| crystal | space group | theory | ΔEf [eV atom⁻¹] |
|---|---|---|---|
| NiPd3Te8 | C2/m | r²SCAN+rVV10 | -0.32 |